DFT results

tetragonal W$_{2}$CoPt (I4/mmm, tetragonal), (100) surface plane, film thickness 3.8 Å / BLYP / DOS within ~0.2 eV of E$_{F}$: 1.067 states/eV per atom
hexagonal Ti$_{2}$Si (P$\bar{6}$2m, hexagonal), (10$\bar{1}$0) surface plane, film thickness 11.8 Å / DFT-r2SCAN / DOS within ~0.2 eV of E$_{F}$: 0.846 states/eV per atom
BaInP (Pnma), (100) surface, 15.2 Å film / optB88-vdW / DOS within ~0.2 eV of E$_{F}$: 0.418 states/eV per atom
orthorhombic TaWS$_{4}$ (Pmmn, orthorhombic), 2D slab, 2 layers thick / rVV10 / DOS within ~0.2 eV of E$_{F}$: 0.433 states/eV per atom
YPtAu2 (I4/mmm), (100) surface, 6.1 Å film / SOGGA / DOS within ~0.2 eV of E$_{F}$: 0.625 states/eV per atom
Zr2Co2Cu (P4/mbm), (100) surface, 13.2 Å film / DFT-HSE06 / DOS within ~0.2 eV of E$_{F}$: 0.766 states/eV per atom
CrRh$_{2}$, slab model of the (010) surface, thickness ≈ 14 Å, indexed as {10-10} in the underlying hexagonal cell, Ir substituted for the outermost Rh / BLYP / DOS within ~0.2 eV of E$_{F}$: 1.280 states/eV per atom
Zr5RuCo4 (P4/mmm), (101) surface, 9.3 Å film / HSEsol / DOS within ~0.2 eV of E$_{F}$: 0.483 states/eV per atom / spin polarization near the Fermi level: 16.70 % / highest spin magnetic moment among all atomic sites: 1.797 μB
tetragonal ScZrSi (P4/nmm, tetragonal), (100) surface plane, film thickness 12.0 Å / WC / DOS within ~0.2 eV of E$_{F}$: 0.973 states/eV per atom
orthorhombic Hf$_{5}$ZrRu$_{6}$ (Cmmm, orthorhombic), (010) surface plane, film thickness 13.6 Å / GAM / DOS within ~0.2 eV of E$_{F}$: 0.521 states/eV per atom
trigonal Sc$_{2}$HfIr$_{2}$ (P$\bar{3}$m1, trigonal), (11$\bar{2}$0) surface plane, film thickness 6.7 Å / DFT-r2SCAN / DOS within ~0.2 eV of E$_{F}$: 0.857 states/eV per atom
Fe4PdNi5 (Pmmm) / PBEsol+SOC / DOS within ~0.2 eV of E$_{F}$: 0.753 states/eV per atom / highest spin magnetic moment among all atomic sites: 2.721 μB / max. abs. orbital moment on a single atom: 0.054 μB
tetragonal HfTaSi (P4/nmm, tetragonal), (100) surface plane, film thickness 9.5 Å / r2SCAN+SOC / DOS within ~0.2 eV of E$_{F}$: 0.796 states/eV per atom
Ni$_{2}$Si (dinickel silicide), slab model of the (100) surface, thickness ~8 Å, Co replacing the outermost Ni atoms / PBEsol+SOC / DOS within ~0.2 eV of E$_{F}$: 0.557 states/eV per atom / highest spin magnetic moment among all atomic sites: 0.724 μB / max. abs. orbital moment on a single atom: 0.066 μB
monoclinic Mg$_{2}$Ir$_{3}$Zn$_{6}$ (C2/m, monoclinic), (100) surface plane, film thickness 8.6 Å / optB86b-vdW / DOS within ~0.2 eV of E$_{F}$: 0.480 states/eV per atom
trigonal ordered Sr$_{0.25}$Ca$_{0.75}$Cu (P3m1, trigonal), (11$\bar{2}$0) surface plane, film thickness 8.3 Å / HISS (remark: doubtful) / DOS within ~0.2 eV of E$_{F}$: 0.506 states/eV per atom
monoclinic TiVS$_{3}$ (P2$_{1}$/m, monoclinic), (010) surface plane, film thickness 9.7 Å / WC / DOS within ~0.2 eV of E$_{F}$: 0.622 states/eV per atom
tetragonal GaGe$_{2}$Sb (I$\bar{4}$2d, tetragonal), (110) surface plane, film thickness 6.3 Å / DFT-r2SCAN (remark: doubtful) / DOS within ~0.2 eV of E$_{F}$: 0.244 states/eV per atom
HfZr2N (Immm) / v2-sregTM / DOS within ~0.2 eV of E$_{F}$: 0.532 states/eV per atom / mean carrier speed at the Fermi energy: 3.768 10⁵ m/s
tetragonal Nb$_{4}$AlB (P4/mcc, tetragonal), (101) surface plane, film thickness 7.7 Å / DFT-PBEsol / DOS within ~0.2 eV of E$_{F}$: 0.785 states/eV per atom
orthorhombic Zr$_{3}$AlN (Cmcm, orthorhombic), (110) surface plane, film thickness 6.4 Å / r2SCAN+SOC / DOS within ~0.2 eV of E$_{F}$: 0.955 states/eV per atom
tetragonal TaNi$_{3}$, (100) surface plane, film thickness 5.4 Å / DFT-HSE06 / DOS within ~0.2 eV of E$_{F}$: 0.561 states/eV per atom
rhombohedral W$_{6}$Ni$_{7}$ (R$\bar{3}$m, rhombohedral), (10$\bar{1}$1) surface plane, film thickness 4.0 Å / DFT-r2SCAN / DOS within ~0.2 eV of E$_{F}$: 1.093 states/eV per atom
Au1 Te4 Y5(001) slab (I4/m, #87), 6.1-Å-thick slab / r2SCAN+SOC (remark: doubtful) / DOS within ~0.2 eV of E$_{F}$: 0.667 states/eV per atom